{"compound": "intermetallic Ag₅Cu₃", "space_group": "P4/mmm, no. 123", "system": "substitutional Pb on the Ag site (PbAg) (site 2 of 3), 1 in 20", "method": "SOGGA", "remark": "doubtful", "density of states within about 0.4 eV of the Fermi level [states/eV per atom]": 0.313}
{"compound": "D03 Fe₃Ga", "space_group": "Fm3̄m, no. 225", "system": "substitutional Mo on the Ga site (MoGa), 1 in 8", "method": "r2SCAN+rVV10", "remark": "doubtful", "density of states within about 0.4 eV of the Fermi level [states/eV per atom]": 0.698, "spin polarisation near the Fermi level [%]": -48.89, "net spin moment of the cell [μB]": 59.48, "largest spin moment on one atom [μB]": 2.719}
{"compound": "Co2ZnB", "space_group": "P21/m", "method": "GGA-PBEsol", "density of states within about 0.4 eV of the Fermi level [states/eV per atom]": 0.784}
{"compound": "strontium calcium silicide (Sr₉CaSi₆)", "space_group": "C2/m, no. 12", "system": "substitutional Sc on the Sr site (ScSr) (4-fold site), 1 in 18", "method": "GGA-PBEsol", "density of states within about 0.4 eV of the Fermi level [states/eV per atom]": 0.421}
{"compound": "platinum palladium germanide (Pt₂PdGe)", "space_group": "Fmmm, no. 69", "system": "substitutional Si on the Ge site (SiGe), 1 in 8", "method": "GGA-PBEsol", "density of states within about 0.4 eV of the Fermi level [states/eV per atom]": 0.350}
{"compound": "cubic tantalum monocarbide", "method": "r²SCAN", "density of states within about 0.4 eV of the Fermi level [states/eV per atom]": 0.300}
{"compound": "In₅GaN₅Sb", "space_group": "P3m1, no. 156", "system": "neutral N vacancy (VN) (site 4 of 5), 36-atom cell", "method": "r²SCAN", "density of states within about 0.4 eV of the Fermi level [states/eV per atom]": 0.143}
{"compound": "intermetallic Y₂Ag₂MgGa₂", "space_group": "C2/m, no. 12", "method": "HSE", "density of states within about 0.4 eV of the Fermi level [states/eV per atom]": 0.453, "energy of mixing from Y2Ag2Ga3 and Y2Ag2Mg3 in the C2/m structure [meV/atom]": -20.97}